CaMg2Au2 (I4/mmm), Li substituting for Mg, 1 in 10; r2SCAN+SOC (remark: doubtful: it includes the strain energy of another functional's geometry); substitution energy E_sub 0.1 eV
Pd8Sn(110) surface (I4/mmm), 5.9 Å film; hybrid DFT (HSE06) (remark: doubtful: it includes the strain energy of another functional's geometry); γ_surf 1.4 J m⁻²
B4PAsSb2 (I-42m), neutral As-on-P antisite defect (AsP), 40-atom cell, from the pure elements; hybrid DFT (HSE06); defect formation energy 0.5 eV
W2Mo3Se10, Te on the Se site (TeSe) (site 2 of 5) in a sheet, 1 in 20; DFT (LDA) (remark: doubtful); EA 4.0 eV
La2PdGa10 (I4/mmm); PET-OMat-S (machine-learned potential); volume 20 A^3/atom
HfV8Mo3 (P3m1); r2SCAN+SOC; DOS within ~0.4 eV of EF 0.742 states/eV per atom
Fe4CoPd2Ni(110) surface (P4mm), 7.5 Å film; DFT-PBEsol; γ_surf 2.4 J m⁻²
beta-vanadium pentoxide, Pb on the vanadium site (Pb_V) (4-fold site), 1 in 8; r2SCAN+rVV10; net magnetic moment of the simulation cell (spin only) 1 μ_B; highest spin magnetic moment among all atomic sites 0.680 μ_B
LuPb2 (I4/mmm), (100) surface, 5.8 Å film; DFT (r2SCAN); DOS within ~0.2 eV of EF 0.953 states/eV per atom
Bi2PoSe2 (R3m); vdW-DF-C09 (remark: doubtful: the gap is so narrow that the bands may be inverted); effective mass of electrons 0.26 m₀
NbMo2Si6 (C222), neutral Nb-on-Mo antisite defect (NbMo), 36-atom cell; r2SCAN+D3(BJ); DOS within ~0.4 eV of EF 0.263 states/eV per atom
Ca5H5BrCl9 (P1), middle pair; DFT (r2SCAN); computed largest eigenvalue gap in the neighborhood of the Fermi level 6.123 eV; computed HOMO-LUMO energy gap ΔEHL 6.123 eV
Sc4BiSb2 (I-42d), neutral native Sc interstitial (Sc_i), 28-atom cell; SOGGA; DOS within ~0.4 eV of EF 0.978 states/eV per atom
Mg3Y2Cu (P6_3/mmc); SevenNet-0 (machine-learned potential) (remark: without LO-TO splitting); highest phonon wavenumber at q = 0 (without LO–TO splitting) 259 cm-1
Hf3RhCo2Al3 (P-62m); DFT-PBEsol; E_form -0.7 eV per atom
Cd2Sn2P3Sb (C2), Bi on the Sn site (BiSn), 1 in 8; DFT (r2SCAN); unit cell dimension a 13.43 Å; unit cell dimension b 6.090 Å; cell parameter along the c axis 6.136 Å; average distance from the dopant site to its 4 nearest neighbors 2.765 Å; relative change in volume per atom 1.357 %